First-principles data

## InGaAl2Sb4 (#25)
PBEsol results
formation energy: -0.10 eV/atom